ordered WSe1.5Te0.5 [P-6m2]; evGW0@PBEsol; calculated largest energy gap near the Fermi level: 1.205 eV; calculated HOMO-LUMO gap: 1.205 eV
Ti2AlN [P63/mmc], Si substituting for Al, 1 in 8; r2SCAN meta-GGA; electronic density of states near the Fermi level (within about 0.4 eV): 0.418 states/eV per atom
Ru2Co3Cu5 [P-6m2], iron dopant on a ruthenium site, 25% Fe-doped; DFT (PBEsol); electronic density of states near the Fermi level (within about 0.4 eV): 0.872 states/eV per atom; spin polarization near E_F: -10.97 %; net spin magnetic moment per cell: 9.076 Bohr magnetons; maximum spin magnetic moment on a single atom: 2.087 Bohr magnetons
Sr4BiTe2Br [I4/mmm], neutral bromine-on-tellurium antisite, 32-atom supercell; HSE06 hybrid DFT; calculated largest energy gap near the Fermi level: 1.594 eV; calculated HOMO-LUMO gap: 0.000 eV